First-principles data

α-cristobalite SiO2(101) surface with 4.9 single silanol groups per nm², Hf atom (in Cl3HfOZn; bonded to O and 3 Cl) of the adsorbed product of the step Zn-O-H* + HfCl4 → Zn-O-HfCl3* + HCl (earlier: ZnMe2 binds at O-H and loses Me as CH4, then H2O replaces the grafted group's Me with OH, releasing CH4), coverage 0.61 per nm² | PBEsol ΔSCF on r2SCAN+rVV10 geometries (remark: its lab check passed, but had no case like this; its calibration, in a metal, may not carry over; the product may have lower forms; less sure for a transition metal in a compound) | Hf 4f7/2 XPS peak position on a binding-energy scale zeroed at the adsorbate-free surface's vacuum level and calibrated with one measured line: 22.44 eV
F_ad on W(110) | detailed balance with unit sticking on rev-vdW-DF2 (remark: this method missed its lab check on binding energies) | log10 of the rate constant for desorption in s⁻¹ at 200 °C: -39.2 | log10 of the rate constant for desorption in s⁻¹ at 300 °C: -29.8 | log10 of the rate constant for desorption in s⁻¹ at 400 °C: -23.3
beta-Si3N4 (P63/m), Ga on Si's site, charge 0, spin 1/2, about Cs symmetry, nucleus: Si with 4 N at 1.73 to 1.74 Å, 3.35 Å from the atom with the most spin, mean of 4 alike | HSE06 (remark: the isotropic part lacks core polarization) | weakest principal silicon-29 hyperfine coupling: 3.46 MHz | ²⁹Si A-tensor principal component of second-largest magnitude: 4.87 MHz | largest-magnitude principal value of the ²⁹Si hyperfine tensor: 5.03 MHz
H loss from SeHCl⁺ to give SeCl⁺ in the gas phase | ωB97M-V//ωB97X-D3(BJ) (remark: not checked against measurements) | fragmentation energy at 0 K: 2.86 eV